First-principles data

O vacancy near the interface of SiO2 on the polar faces of 4H-SiC, 3.1 Å inside the amorphous SiO2 layer from interface 1, which it forms with the Si face ((0001)) of 4H-SiC
functional: TASK
remark: one site in one model; shallow levels aren't counted
equilibrium defect charge at EF − EV = 0, referenced to the 4H-SiC valence band: 2 e
stable defect charge in the n-type limit (EF = E_CBM) of 4H-SiC: 0.00 e